First-principles data

r2SCAN+rVV10 gives a Zr atom (in C9H24N3Zr; bonded to 3 N, and to 2 O of the surface) of the adsorbed product of the step O-H* + Zr(NEtMe)4 → O-Zr(NEtMe)3* + HNEtMe on (101) surface of α-cristobalite SiO2 with a single-silanol density of 4.9 nm⁻² (θ = 0.61 nm⁻²) (remark: the product may have lower forms) a smallest bond length d(Zr–N) of 2.05 angstrom, a longest Zr–N bond of 2.14 angstrom, a shortest Zr–O bond length to the surface of 2.01 angstrom, a d_max(Zr–O_surf) of 2.55 angstrom and a height relative to the topmost heavy atom of the surface before adsorption of 1.4 angstrom.